When orthorhombic FrCuInF6 (Imma) is calculated with r2SCAN meta-GGA, the net magnetic moment μ is 0.00 Bohr magnetons per atom.
When orthorhombic Na4Cr2O8·3H2O (Fdd2) is calculated with r2SCAN meta-GGA, the Cr-site Vzz is -0.56 ×10²¹ V/m², the asymmetry parameter η of the Cr EFG tensor is 0.90, the magnitude of the Cr quadrupole coupling constant is 2.03 MHz and the highest Cr NQR frequency is 1.14 MHz.